ωB97X-D3(BJ) predicts that gaseous Sn(vinyl)3⁻ (singlet, anion of: trivinyltin) has a central atom–ligand distance d(Sn–C) of 2.214 Å, a smallest ∠(C–Sn–C) of 92 deg and a maximum bond angle θ(C-Sn-C) of 94 deg.
PBE0-D3(BJ) predicts that gaseous SnMe3(OEt) has an interatomic distance between the central tin atom and the carbon atom of the ligand of 2.142 Å, an interatomic distance between the central tin atom and the oxygen atom of the ligand of 1.985 Å, a partial charge on the central Sn from IAO population analysis of 1.38 e and a central-atom Sn charge from Bader charge analysis of 1.81 e.